DFT results

r2SCAN on r2SCAN+rVV10 geometries gives an I atom (in H2ISi; bonded to Si) of reacted SiH2I2 (split into FH2ISi (with F from the slab, with no bond to the surface) and I (on Ti)) on fluorinated anatase TiO2(101) surface holding 5.2 bridging and 5.2 terminal F per nm² (coverage 0.86 per nm²) (remark: other products may be lower) an I Bader charge (ground state) of -0.55 e, a Q_Bader of I (final state, incl. core-hole charge) of 0.16 e and a change in adsorbate Bader electron population from the ground state to the core-hole state (overestimates electron transfer) of 0.15.
r2SCAN on r2SCAN+rVV10 geometries predicts that an I atom (bonded to Hf; one of 2 alike) of intact adsorbed HfI4 on hydroxylated monoclinic ZrO2(-111) surface (4.5 bridging OH/nm²) (coverage 0.75 per nm²) (remark: a bond of the surface opens) has an I Bader charge (ground state) of -0.59 e, a Q_Bader of I (final state, incl. core-hole charge) of 0.10 e, a change in adsorbate Bader electron population from the ground state to the core-hole state (overestimates electron transfer) of 0.20 and a range of initial-state I 3d5/2 core-level shifts among like atoms (max − min) of 0.27 eV.
DFT-r2SCAN gives I trapped at a vacancy in Pt in Fm-3m (I next to 12 Pt) (remark: run without spin, though r2SCAN would give the crystal moments) a partial charge on iodine from Bader analysis of 0.63 e and a Bader atomic volume of iodine of 16.6 Å³.
r2SCAN on r2SCAN+rVV10 geometries predicts that an I atom (bonded to Ga; accepting an H bond from O; one of 3 alike) of intact adsorbed GaI3 on α-cristobalite SiO2(101) surface with 4.9 single silanol groups per nm² (coverage 0.61 per nm²) has an I Bader charge (ground state) of -0.40 e, a Q_Bader of I (final state, incl. core-hole charge) of 0.21 e, a change in adsorbate Bader electron population from the ground state to the core-hole state (overestimates electron transfer) of 0.09 and a range of initial-state I 3d5/2 core-level shifts among like atoms (max − min) of 0.38 eV.
r2SCAN on r2SCAN+rVV10 geometries predicts that an I atom (bonded to Ti) of intact adsorbed TiI4 on adsorbate-free CoSi2(111) cut to expose an intact Si-Co-Si sandwich layer (coverage 0.91 per nm²) (remark: partly dissociated, with a bond stretched by over 18%; at best metastable, as a reacted form is lower) has an I Bader charge (ground state) of -0.49 e, a Q_Bader of I (final state, incl. core-hole charge) of 0.03 e and a change in adsorbate Bader electron population from the ground state to the core-hole state (overestimates electron transfer) of 0.76.
DFT-r2SCAN gives the iodine interstitial (I_i) in Ni3Al in Pm-3m, #221 (most stable site, I takes a site of Al and pushes that atom out, I next to 12 Ni, one Al atom moved from its own site to a site of Ni, host Ni displaced off the lattice sites) (remark: run without spin, though r2SCAN would give the crystal moments) a partial charge on iodine from Bader analysis of 0.07 e and a Bader atomic volume of iodine of 16.6 Å³.